First-principles data

We ran r2SCAN+rVV10 on Cu substituting for Pt (10-fold site) in MoPt2Si3 (Pmc21, No. 26) (1 in 8) and found that its density of states within about 0.4 eV of the Fermi level is 0.240 states/eV per atom.
When Fe5Si3 (P63/mcm) is calculated with optPBE-vdW, the density of states within about 0.4 eV of the Fermi level is 0.902 states/eV per atom, the spin polarisation near the Fermi level is -28.05 % and the largest spin moment on one atom is 1.641 μB. In experiments on it, the ordered moment is 1.05 μB (Mn5Si3 type, for Fe, one of two inequivalent Fe sites).